Simulation summary

Within r²SCAN, Mo1 Rh2 Zr3 (P4/mmm) is found to have a Mo-site V_zz of 8.85 ×10²¹ V/m², a η of the EFG at Mo of 0.00, an absolute value of the nuclear quadrupole coupling constant of molybdenum of 4.71 MHz, a highest nuclear quadrupole resonance frequency of molybdenum of 1.41 MHz, a Rh-site V_zz of -5.97 ×10²¹ V/m² and a η of the EFG at Rh of 0.00. Cu5 Fe1 (C2/m) was studied in r²SCAN, where its average Bader charge of Fe equals 0.33 e and its average Bader charge of Cu equals -0.07 e. Within r²SCAN, BeGeN2 (Pna21) is found to have an energy separation ΔE to the next valence band of 0.00 eV. Mg6Pb2Ge (Immm) was studied in r²SCAN, where its E_above_hull equals 12 meV atom⁻¹, its atomization energy per atom equals 2.42 eV/atom, its mass density equals 4.71 g cm⁻³ and its ΔE_f with SOC equals -0.233 eV/atom. Rh1 Sn1 (P6/mmm) was studied in r²SCAN, where its perceptual lightness L* equals 80, its colour parameter a* equals 2, its b* (CIELAB color) equals 9 and its C* equals 10. Within r²SCAN, Be2 Sc1 Si2 Ti1 (P-3m1) is found to have a Sc-site V_zz of 0.31 ×10²¹ V/m², a η of the EFG at Sc of 0.00, an absolute value of the nuclear quadrupole coupling constant of scandium of 1.65 MHz, a highest nuclear quadrupole resonance frequency of scandium of 0.354 MHz, a Ti-site V_zz of -1.77 ×10²¹ V/m² and a η of the EFG at Ti of 0.00. Cu8 In2 Zn1 (Immm) was studied in r²SCAN, where its electronic density of states at the Fermi level N(E_F) equals 0.28 per eV per atom. Within r²SCAN, Ag4 Ge1 Sn3 Sr2 (P-4m2) is found to have a maximum ρλ over the transport axes of 21.7 ×10⁻¹⁶ Ω m². B2 Mn1 O6 Zr1 (R-3) was studied in r2SCAN+U, where its mean atomic volume equals 10.4 A^3/atom. Br8 Fe2 Tc1 (C2/m) was studied in r2SCAN+U+rVV10, where its E_above_hull equals 92 meV atom⁻¹ and its mass density equals 4.36 g cm⁻³. Ag1 Cl1 Hg1 (Pmn21) was studied in HSE06, where its calculated direct band gap equals 0.71 eV, its calculated band gap with SOC equals 0.22 eV and its calculated lowest direct energy gap with spin–orbit effects equals 0.44 eV. Within r²SCAN, Cu4 Ga1 Si3 Sr2 (P-4m2) is found to have a reflectance at 450 nm of 35 %, a reflectance at 550 nm of 56 %, a reflectance at 633 nm of 64 % and a reflectance at 650 nm of 67 %.